Calculated properties

ordered BeSe$_{0.25}$S$_{0.75}$ (space group I4mm, #107)
functional: rVV10
mean electron mass: 0.51 m_e

RbTlSb2S4 (space group C2)
functional: SG4
mean electron mass: 0.64 m_e